{"formula": "In3Ag2", "sg": "No. 12", "case": "(1 0 0) surface, 9.0 Å film", "xc": "DFT-r2SCAN", "surface energy σ [J m⁻²]": 0.39}
{"formula": "Ba2Au", "sg": "I4/mcm", "case": "(100) surface, 11.8 Å film", "xc": "HSEsol", "remark": "doubtful: it includes the strain energy of another functional's geometry", "surface energy σ [J m⁻²]": 0.24}